DFT results

1. Cd7ZnS8 (P3m1), -0.8% biaxial strain in the (11-20) plane: DFT-PBEsol strain normal to the (11-20) plane 0.928 %
2. ordered Mg₀.₃₇₅Zn₀.₆₂₅S₀.₈₇₅Se₀.₁₂₅ (P3m1), -1% (112̄0) biaxial strain: DFT-PBEsol strain normal to the (11-20) plane 0.969 %
3. wurtzite magnesium telluride, +0.8% (112̄0) biaxial strain: DFT-PBE strain normal to the (11-20) plane -0.765 %
4. Mg₂CdZn₃O₆ (P3m1), -1% (112̄0) biaxial strain: DFT-PBE strain normal to the (11-20) plane 0.844 %
5. Mn₆SnBi (P6̄m2), -3% (112̄0) biaxial strain: DFT-PBE strain normal to the (11-20) plane 2.804 %
6. CoCuSn2 (P-3m1), -0.5% biaxial strain in the (11-20) plane: DFT-r2SCAN strain normal to the (11-20) plane 0.568 %
7. Tl9Sb2AsS9 (P3m1), +1% biaxial strain in the (11-20) plane: DFT-PBE strain normal to the (11-20) plane -0.708 %
8. ZrNb2MoN4 (P-3m1), +1% biaxial strain in the (11-20) plane: DFT-PBEsol strain normal to the (11-20) plane -0.742 %
9. wurtzite indium monoantimonide, +3% (112̄0) biaxial strain: DFT-PBE strain normal to the (11-20) plane -1.793 %
10. zirconium thallium carbide (Zr₂TlC) (P6₃/mmc), -1.5% (112̄0) biaxial strain: DFT-PBEsol strain normal to the (11-20) plane 0.814 %
11. InGa₂P₃ (P3m1), -1.2% (112̄0) biaxial strain: DFT-PBE strain normal to the (11-20) plane 0.725 %
12. TlInP2 (R3m), -2% biaxial strain in the (11-20) plane: DFT-PBE strain normal to the (11-20) plane 1.402 %